At the r²SCAN on HSE06 geometries level, the Zn_Si–Zn_Si complex in Si (charge 0, spin 1, about D3d symmetry, nucleus: Si with 4 Si at 2.34 to 2.36 Å, 2.34 Å from the atom with the most spin, mean of 12 alike) (remark: the ground state is unsure; probably depends on the cell's size) shows a ∫(ρ↑ − ρ↓) dV over the atom's Voronoi cell of 0.016 electrons. At the HSE06 hybrid DFT level, the v_Si–C_Si complex in 4H-SiC (4H polytype, charge -3, spin 1/2, on the hexagonal site of Si and the quasi-cubic site of Si, about Cs symmetry, nucleus: Si with 4 C at 1.86 to 1.92 Å, 1.88 Å from the atom with the most spin, mean of 2 alike) shows a ∫(ρ↑ − ρ↓) dV over the atom's Voronoi cell of 0.007 electrons, a s-projected spin magnetization within the atom's PAW sphere of -0.004 electrons, an atomic p spin population ρp (PAW sphere) of -0.010 electrons and a d-orbital spin population in the atom's PAW sphere of 0.010 electrons. At the DD-PBE0 on HSE06 geometries level, C on O's site next to a vacancy of O in monoclinic HfO2 (P21/c) (charge +1, spin 1/2, on the O site with 4 Hf at a mean 2.20 Å and the O site with 3 Hf at a mean 2.08 Å, about C1 symmetry, nucleus: Hf with 6 O at 2.05 to 2.28 Å and 1 C at 2.37 Å, 2.37 Å from the atom with the most spin) (remark: this charge is never the stable one) shows a ∫(ρ↑ − ρ↓) dV over the atom's Voronoi cell of 0.027 electrons.